{"formula": "CsNaHfO3", "sg": "Cmcm", "xc": "r²SCAN", "rms displacement of Cs along the a axis at 298 K [Å]": 0.120, "√⟨u_b²⟩ of Cs at 298 K [Å]": 0.129, "rms vibrational amplitude of cesium in the c direction at 298 K [Å]": 0.115, "rms displacement of Na along the a axis at 298 K [Å]": 0.112, "√⟨u_b²⟩ of Na at 298 K [Å]": 0.113, "rms vibrational amplitude of sodium in the c direction at 298 K [Å]": 0.119}
{"formula": "orthorhombic perovskite SrTcO3", "sg": "Pnma, #62", "xc": "r²SCAN", "rms displacement of Sr along the a axis at 298 K [Å]": 0.085, "√⟨u_b²⟩ of Sr at 298 K [Å]": 0.082, "rms vibrational amplitude of strontium in the c direction at 298 K [Å]": 0.081, "rms displacement of Tc along the a axis at 298 K [Å]": 0.050, "√⟨u_b²⟩ of Tc at 298 K [Å]": 0.051, "rms vibrational amplitude of technetium in the c direction at 298 K [Å]": 0.051}
{"formula": "Rb3KTl4Cl8", "sg": "R-3m, #166", "xc": "r²SCAN+rVV10", "rms vibrational amplitude of rubidium in the c direction at 298 K [Å]": 0.184, "rms displacement of Rb perpendicular to c at 298 K [Å]": 0.170, "rms vibrational amplitude of potassium in the c direction at 298 K [Å]": 0.184, "rms displacement of K perpendicular to c at 298 K [Å]": 0.172, "rms vibrational amplitude of thallium in the c direction at 298 K [Å]": 0.174, "rms displacement of Tl perpendicular to c at 298 K [Å]": 0.186}
{"formula": "MnInHfS3", "sg": "Cmcm, #63", "xc": "r²SCAN", "rms displacement of Mn along the a axis at 298 K [Å]": 0.121, "√⟨u_b²⟩ of Mn at 298 K [Å]": 0.136, "rms vibrational amplitude of manganese in the c direction at 298 K [Å]": 0.086, "rms displacement of In along the a axis at 298 K [Å]": 0.185, "√⟨u_b²⟩ of In at 298 K [Å]": 0.140, "rms vibrational amplitude of indium in the c direction at 298 K [Å]": 0.208}